Computed values

When La2MgY in #99 is calculated with PBEsol, the volume is 30.7 Å³ per atom.
We ran PET-MAD-S 1.6 (machine-learned potential) on MoRu2Zn in #225 (under 10 GPa pressure) and found that its volume is 13.5 Å³ per atom.
When BaCu2O3 in #65 is calculated with HSE12, the volume is 14.9 Å³ per atom.
We ran OFR2 on BBaO3 in #1 and found that its volume is 15.3 Å³ per atom.